formula	theory	shortest adsorbate-to-substrate N–Pt bond distance [angstrom]	r(N–N) within the adsorbate [angstrom]	N–O bond length in the adsorbate [angstrom]
N₂O_ads on platinum (111)	rev-vdW-DF2	2.19	1.14	1.18